DFT results

Calculations on a (100) film of HfPtPd2 (about 10 Å thick ({110} on the underlying tetragonal axes), with Ni for the outermost Pd) with r²SCAN yield an E_vac − EF of 4.14 eV.
With r²SCAN, we obtain for antimony on the bismuth site (Sb_Bi) in UBi2O6 in No. 164 (1 in 8) a calculated largest energy gap near the Fermi level of 1.517 eV and a calculated electronic gap between occupied and empty levels of 1.517 eV.
Calculations on strontium on the lanthanum site (Sr_La) in LaNbSi3 in No. 194 (1 in 6) with r2SCAN+SOC yield a substitution energy of 1.22 eV.
With r²SCAN, we obtain for a (10-11)-oriented surface of Ag2CuAl2 in No. 166 (7.4 Å film) (remark: doubtful: the reference from which the result counts may be unsound) a γ_surf of 1.03 J m⁻².